Simulation summary

| Formula | Symmetry | Theory | Total magnetic moment per atom [μB/atom] |
|---|---|---|---|
| HgGeTe | P3m1, #156 | r2SCAN+rVV10 | 0.00 |
| AgZnGaTe3 | C2221 | r2SCAN | 0.00 |
| SrCrHO2 | P4/mmm, #123 | r2SCAN | 0.00 |
| NiOsSb6 | C2/m, #12 | PBEsol | 0.00 |
| LuGa3Al8P12 | P1, #1 | B3LYP | 0.00 |
| Ag8Ga7AlSe8S8 | P1, #1 | r2SCANh | 0.00 |
| Pd20Zn3P6 | Fm-3m, #225 | r2SCAN | 0.00 |
| Mg5Rh3 | I4/mmm, #139 | r2SCAN | 0.00 |
| CsAgTeS3 | P2_13, #198 | r2SCAN+rVV10 | 0.00 |
| Ca2AuZn | Amm2 | r2SCAN | 0.00 |
| stannite copper zinc germanium sulfide | I-42m, #121 | r2SCAN | 0.00 |
| ScRhSi2 | Pnma, #62 | r2SCAN | 0.00 |